BaLa2PtO5 (P4/mbm) | G₀W₀@r²SCAN, before the exciton | theoretical band gap by G0W0, before the exciton: 3.97 eV
MgTa2O6 (P42/mnm) | G₀W₀@r²SCAN, before the exciton | theoretical band gap by G0W0, before the exciton: 4.85 eV
Ga1 In3 O6 (R$\bar{3}$) | G₀W₀@r²SCAN, before the exciton | theoretical band gap by G0W0, before the exciton: 3.30 eV
KNaO (P4/nmm) | G₀W₀@r²SCAN, before the exciton | theoretical band gap by G0W0, before the exciton: 4.83 eV
Ag9 K3 S12 Sb4 (I$\bar{4}$) | G₀W₀@r²SCAN, before the exciton | theoretical band gap by G0W0, before the exciton: 2.76 eV
wurtz-kesterite Li$_{2}$ZnGeSe$_{4}$ | G₀W₀@r²SCAN, before the exciton | theoretical band gap by G0W0, before the exciton: 3.46 eV
olivine-type Mg$_{2}$SnSe$_{4}$ | G₀W₀@r²SCAN, before the exciton | theoretical band gap by G0W0, before the exciton: 2.90 eV
olivine-type Mg$_{2}$SiSe$_{4}$ | G₀W₀@r²SCAN, before the exciton | theoretical band gap by G0W0, before the exciton: 3.86 eV
cadmium metatantalate (Pbcn) | G₀W₀@r²SCAN, before the exciton | theoretical band gap by G0W0, before the exciton: 4.63 eV
Al4 O15 Sr6 Y2 (C2) | G₀W₀@r²SCAN, before the exciton | theoretical band gap by G0W0, before the exciton: 6.63 eV
Mg1 Na1 Sb1 (P4/nmm) | G₀W₀@r²SCAN, before the exciton | theoretical band gap by G0W0, before the exciton: 2.13 eV
CsNbSBr4 (C2) | G₀W₀@r²SCAN, before the exciton | theoretical band gap by G0W0, before the exciton: 3.75 eV